Computed values

r²SCAN predicts that the (010) surface of SrRhBi (P21/m) (9.0 Å film) has an average nearest-neighbor distance of 2.747 Å, a geometric slab thickness excluding atomic radii of 7.402 Å and a minimum distance between any two atoms of 2.608 Å.
HSE06 predicts that ordered Sc0.5In0.25Al0.25N (1 1 0) (P4mm, tetragonal) (film 11.1 angstroms in thickness) has a calculated band-gap energy of 1.9 eV.
HSE06 gives Ba2CaMgGe2 (Pmc21, orthorhombic) a calculated band-gap energy of 0.6 eV.
PBEsol gives Co4Cu3 (11-20) (R-3m, rhombohedral) (film 4.9 angstroms in thickness) a work function φ of 4.5 eV.
PBEsol predicts that FrPbBi (Imm2, orthorhombic) has a volume of 41 Å^3/atom.
PET-OMat-S (machine-learned potential) gives Y2PdAs2 (P63mc, hexagonal) an elastic stiffness coefficient c44 of 50.88 GPa, a Poisson's ratio (Voigt–Reuss–Hill average) of 0.297, a longitudinal sound velocity v_l (polycrystalline) of 4.636 km/s, a speed of sound (shear waves, polycrystal) of 2.490 km/s and a Debye temperature from elastic constants of 294.8 K.
rVV10 gives a sheet of Sn2NiF6 (P-3) (2 layers) an E_vac − E_VBM of 6.5 eV.
BLYP gives Ag substituting for Si in NiSi2 (Fm-3m) (1 in 16) a D(E) averaged from about 0.4 eV below to about 0.4 eV above E_F of 0.264 states/eV per atom.